Computed values

Task: estimate the r²SCAN+rVV10 with HSE06 band edges result for a copper diselenide (001) [Pnnm] contact to dicopper tin trisulfide (010) [Cc] (remark: this method failed a lab check: a barrier's change between two metals on one substrate).
Answer: electron barrier 0.04 eV and hole barrier 0.56 eV

Q: What does r²SCAN+rVV10 give for β-NaFeO2-structured lithium gallate (010) covered by hafnium (0001)?
A: The spacing is 2.12 Å.

Task: estimate the r²SCAN+rVV10 with HSE06 band edges result for indium arsenide (110) [F-43m] with a cadmium sulfide (110) [F-43m] overlayer (remark: this method missed its lab check).
Answer: conduction offset (film less substrate) 0.51 eV

Task: estimate the r²SCAN+rVV10 result for aluminum niobate (001) [C2/m] with a trinickel diselenide (10-11) [R32] overlayer.
Answer: shortest distance across 2.10 Å and interface dipole 0.64 eV

Q: What does r²SCAN with HSE06 band edges give for the aluminum/Ga<sub>2</sub>AsSb (001) interface (remark: this method failed a lab check: a barrier's change between two contacts on one III–V crystal; this method failed a lab check: a barrier's change between two nitrides or other such compounds on Si or Ge)?
A: The electron barrier is 0.08 eV and the hole barrier is 0.33 eV.

Q: What does r²SCAN+rVV10 with HSE06 band edges give for C2/c SrAl4O7(100) on I41/amd NbBO4(110)?
A: The valence offset (film less substrate) is 1.25 eV and the conduction offset (film less substrate) is 2.54 eV.

Task: estimate the r²SCAN+rVV10 result for iron(II,III) oxide (100) [Fd-3m] with a TiAlN<sub>2</sub> (001) [P4/mmm] [rock salt (100)] overlayer.
Answer: work of separation 3.94 J/m², shortest distance across 1.88 Å and contact potential -3.18 eV

Q: What does r²SCAN+rVV10 give for P63/mmc C(0001) on C2/m In2Si2O7(110)?
A: The shortest distance across is 2.94 Å and the interface dipole is -0.52 eV.

Q: What does r²SCAN+rVV10 with HSE06 band edges give for selenium (10-10) [P3<sub>1</sub>21] with a nickel bromide (0001) [R-3m] overlayer?
A: The valence offset (film less substrate) is -1.79 eV and the conduction offset (film less substrate) is -0.08 eV.

Task: estimate the r²SCAN+rVV10 with HSE06 band edges result for gallium phosphide (110) [F-43m] with a CaSnF<sub>6</sub> (01-12) [R-3] overlayer.
Answer: valence offset (film less substrate) -5.82 eV and conduction offset (film less substrate) -0.06 eV

Q: What does r²SCAN+rVV10 with HSE06 band edges give for the nickel (100)/antimonene monolayer contact (remark: this method failed a lab check: a barrier's change between two contacts, against spectra)?
A: The electron barrier is 0.934 eV and the hole barrier is 0.535 eV.

Q: What does DFT-r2SCAN give for H interstitial at the NiSi/Si interface with NiSi(101) ∥ Si(111) (impurity sheet density 1.95×10¹⁴ cm⁻²) (remark: an idealized interface; this method failed its lab check)?
A: The electron barrier is 0.63 eV and the hole barrier is 0.15 eV.

Q: What does r²SCAN+rVV10 give for cadmium diphosphide (100) [Pna2<sub>1</sub>] with a pentatitanium trisilicide (10-10) [P6<sub>3</sub>/mcm] overlayer (remark: this method failed a lab check: work of separation)?
A: The work of separation is 1.97 J/m².

Q: What does r²SCAN+rVV10 with HSE06 band edges give for lanthanum oxyorthosilicate (010) [P2<sub>1</sub>/c] with a boron arsenate (100) [I-4] overlayer?
A: The valence offset (film less substrate) is -2.45 eV and the conduction offset (film less substrate) is -1.95 eV.

Task: estimate the r²SCAN+rVV10 with HSE06 band edges result for a carbon (0001) [P6<sub>3</sub>/mmc] contact to RbDyS<sub>2</sub> (10-14) [R-3m] (remark: this method failed a lab check: a barrier's change between two metals on one substrate; 4f levels left out).
Answer: electron barrier 2.57 eV and hole barrier 0.57 eV

Task: estimate the r²SCAN with HSE06 band edges result for the zirconium/c-BN (001) interface (remark: this method failed its lab check).
Answer: electron barrier 3.33 eV and hole barrier 2.45 eV